First-principles data

rhombohedral titanium(IV) nitride (space group R$\bar{3}$m) | PET-OMAD-S (machine-learned potential) (remark: without LO-TO splitting) | top optical phonon 712 cm⁻¹
rhombohedral PtTa$_4$ (space group R$\bar{3}$m) | PET-OMat-S (machine-learned potential) (remark: without LO-TO splitting) | top optical phonon 176 cm⁻¹
Mg2Al2S2Se3 (space group P-3m1), -4.5% uniaxial strain along [1-100] | PET-OMAD-S+D3(BJ) (machine-learned potential) (remark: without LO-TO splitting) | top optical phonon 575 cm⁻¹
rock-salt magnesium selenide (space group Fm$\bar{3}$m), under 1.5 GPa pressure | r2SCAN (remark: without LO-TO splitting) | top optical phonon 196 cm⁻¹
tetragonal ordered SrGe$_{0.5}$Si$_{0.5}$N$_2$ (space group I$\bar{4}$) | PBEsol (remark: without LO-TO splitting) | top optical phonon 835 cm⁻¹
rhombohedral ordered K$_{0.5}$Na$_{0.5}$Se$_3$At (space group R3) | PBEsol (remark: without LO-TO splitting) | top optical phonon 253 cm⁻¹
trigonal PbLaKF$_6$ (space group P3) | SevenNet-0 (machine-learned potential) (remark: without LO-TO splitting) | top optical phonon 366 cm⁻¹
triclinic AsCl$_2$Br (space group P1), under 4 GPa pressure | HSE06+D3 (remark: without LO-TO splitting) | top optical phonon 368 cm⁻¹